Calculated properties

Q: What does HSE06 give for MgRhZnGa in F-43m?
A: The average volume per atom is 15 Å³/atom.